Compound & Space group & System & Method & Remark & Electron effective mass [m₀] & measured \\
\hline
Pb$_3$ZnS$_2$Se$_2$ & P3m1 & - & r2SCAN & - & 0.53 & - \\
Ga2AlB2N5 & R3m & at 6 GPa & vdW-DF3-opt2 & - & 0.43 & - \\
4H-SiC & P63mc & +3% shear strain between [1-100] and [11-20] & TASK & - & 0.33 & unstrained SiC (4H, P63mc): electron mass = 0.36 m_e (conductivity) \\
Rb$_2$NaFeBr$_6$ & Fm-3m & - & r2SCAN & not the ground state; doubtful & 2.85 & - \\
ordered Ge$_{0.75}$Si$_{0.25}$C & P-6m2 & under uniaxial strain of +2% in the [11-20] direction, other dimensions fixed & GFN1-xTB (tight binding) & doubtful: it relaxed to a cell whose proportions differ from the given one's by over 8% & 0.57 & - \\
ferroelectric lithium tantalate & - & [0001]–[11-20] shear strain: +3.38% & r2SCAN & - & 0.94 & - \\
NaInTiF$_6$ & P312 & - & PBEsol & doubtful & 5.10 & - \\
RbMg4Sb3 & P4/mmm & +0.5% uniaxial strain along [001] & mTASK & - & 0.41 & - \\